First-principles data

Task: estimate the PET-OMat-S+D3(BJ) (machine-learned potential) result for ordered YClI$_{1.5}$Br$_{0.5}$ (space group P1, No. 1).
Answer: ΔE$_{f}$ -2.1 eV atom⁻¹

Task: estimate the r²SCAN result for Sr$_{4}$CdCuP$_{2}$As$_{2}$ (space group Pm, No. 6).
Answer: ΔE$_{f}$ -1.0 eV atom⁻¹

Task: estimate the HSE result for ordered LaP$_{0.5}$As$_{0.5}$ (space group R-3m, No. 166) (remark: doubtful: it includes the strain energy of another functional's geometry).
Answer: ΔE$_{f}$ -1.8 eV atom⁻¹

Q: What does MACE-MPA-0 (machine-learned potential) give for TeO$_{3}$ (space group Pnna, No. 52)?
A: The ΔE$_{f}$ is -1.0 eV atom⁻¹.
Experimentally, TeO3 (R-3c) has a formation enthalpy of -348 kJ/mol (298 K).